First-principles data

| compound | space group | system | theory | electronic density of states near the Fermi level (within about 0.4 eV) [states/eV per atom] |
|---|---|---|---|---|
| Hf$_3$Cu$_2$Zn$_3$ | P-62m | copper-site iron, 1/6 substitution | OFR2 | 0.714 |
| TiPt$_9$Cu$_2$ | P4/mmm | neutral missing platinum atom (site 3 of 4), periodic cell with 48 atoms | GGA-PBEsol | 0.878 |
| MoP$_2$ | Cmc2$_1$ | molybdenum-site lutetium, 1/12 substitution | mBEEF | 0.226 |
| BaCa2Mg | P4/mmm | Zn substituting for Mg, 1 in 8 | WC | 1.150 |